Computed values

Ca₂Sb(101) surface (space group I4/mmm, tetragonal) by r2SCAN+rVV10 → surface energy σ 0.76 J m-2
LiCu₂P₂(100) surface (space group I4/mmm, tetragonal) by r²SCAN → surface energy σ 0.80 J m-2
NiAs-type MnSb(112̄4) surface (space group P6₃/mmc, hexagonal) by r²SCAN → surface energy σ 0.72 J m-2
CuAlTeS (space group Cc), (010) surface by r²SCAN → surface energy σ 0.41 J m-2
Zn₂HfO₄(100) surface (space group C2/m, monoclinic) by r2SCAN+rVV10 → surface energy σ 0.76 J m-2
Fe₁₃Pt₃(100) surface (space group Amm2, orthorhombic) by r²SCAN → surface energy σ 2.39 J m-2
ZrMnPt₆(113) surface (space group P4/mmm, tetragonal) by r²SCAN → surface energy σ 2.08 J m-2
MgSnN2 (space group Pna21), (210) surface by r²SCAN → surface energy σ 1.87 J m-2
Cu₃ScSe₃(112̄6) surface (space group R3̄, rhombohedral) by r²SCAN → surface energy σ 0.39 J m-2
Ti₃MoRh(151) surface (space group Cmcm, orthorhombic) by r²SCAN → surface energy σ 2.35 J m-2
Ti₁₀Al₃Sb₃(101̄0) surface (space group P6̄2m, hexagonal) by r²SCAN → surface energy σ 1.71 J m-2
Ag₂I₃Cl(1̄21) surface (space group P1̄, triclinic) by r2SCAN+rVV10 → surface energy σ 0.21 J m-2